First-principles data

With HSE06 hybrid DFT, we obtain for CdZn5STe3Se2 in Pm (on the lattice of MgZn5STe3Se2) a computed band gap of 1.69 eV.
Calculations on Bi3SbSeTe5 in R3m, no. 160 (under biaxial strain of +1% in the (0001) plane) with PET-OMat-S+D3(BJ) (machine-learned potential) yield an energy difference ΔE with respect to the unstrained lattice of 0.978 meV/atom and an average in-plane stress (tensile positive) of 0.486 GPa.
Calculations on MoTlBr6 (molybdenum thallium bromide) in Fm-3m, no. 225 with DFT-LDA (remark: doubtful: it includes the strain energy of another functional's geometry) yield an E_form of -0.68 eV per atom.
With r2SCAN meta-GGA, we obtain for LaRhGa4Si2 (lanthanum rhodium gallium silicide) in P4/mmm, no. 123 a density of states within about 0.2 eV of the Fermi energy of 0.328 states/eV per atom, an arithmetic mean of the Voigt and Reuss shear moduli of 37.07 GPa, an isotropic Young's modulus in the Voigt–Reuss–Hill (VRH) scheme of 98.99 GPa, a C11 of 146.6 GPa, a C12 of 76.90 GPa and a C13 of 76.15 GPa.
With revTPSS, we obtain for Ag3Zn2F7 (silver zinc fluoride) in I4/mmm, no. 139 (remark: doubtful: it includes the strain energy of another functional's geometry) an E_form of -1.50 eV per atom.
With HSE06 hybrid DFT, we obtain for Fe3MnSi4 in R3 (remark: doubtful) a cell volume per atom of 12.1 A^3/atom.
With TPSS, we obtain for SnAsS3 in C2/m, no. 12 (remark: doubtful) a k at 589 nm of 0.717 and a refractive index at 193 nm of 1.638.
Calculations on YSc2InN (yttrium scandium indium nitride) in P4/mmm, no. 123 ((100)-plane biaxial strain: +3%, cell clamped out of plane) with r2SCAN meta-GGA yield a density of states within about 0.2 eV of the Fermi energy of 0.529 states/eV per atom, an energy difference ΔE with respect to the unstrained lattice of 24.67 meV/atom and an average in-plane stress (tensile positive) of 6.471 GPa.
Calculations on CdGa3 in Cmmm with r2SCAN meta-GGA (remark: doubtful) yield an average v_F of 12.05 10⁵ m/s.
With MN12-SX, we obtain for Mg3Nb6O11 (magnesium niobium oxide) in P-3m1, no. 164 (under biaxial strain of -0.75% in the (0001) plane) a computed band gap of 1.28 eV.
Calculations on Ca2CuGe2 (calcium copper germanide) in C2/m, no. 12 (uniaxially strained by +0.5% along [100]) with GGA-PBEsol yield a density of states within about 0.2 eV of the Fermi energy of 0.320 states/eV per atom, an energy difference ΔE with respect to the unstrained lattice of 0.111 meV/atom and a uniaxial normal stress (compression negative) of 0.484 GPa.
With rev-vdW-DF2, we obtain for W3VS3Se5 in P3m1 a magnetic moment per atom of 0.06 Bohr magnetons per atom.
With r2SCAN meta-GGA, we obtain for intermetallic Nb6Pd3Au in Amm2, no. 38 an E_form of -0.25 eV per atom.
With WC, we obtain for Cd3MgSSe3 in P3m1, no. 156 an electron band mass of 0.10 m_0.
With r2SCAN meta-GGA, we obtain for intermetallic Au3Bi in I4/mmm, no. 139 a D_calc of 16.24 g/cm³, a mean nearest-neighbour distance of 3.062 Å, a unit-cell parameter a of 4.331 Å, a cell length c of 8.723 Å and an average Bi-site bond length (12 nearest neighbors) of 3.070 Å.
Calculations on V3MoCo3Al in P-6m2 with vdW-DF-C09 (remark: doubtful: it includes the strain energy of another functional's geometry) yield an E_form of 0.02 eV per atom.